{"compound": "CdTi₈B₁₄Sb", "space_group": "Pmn2₁", "method": "DFT (r2SCAN)", "shear modulus [GPa]": 163, "Young's modulus [GPa]": 384}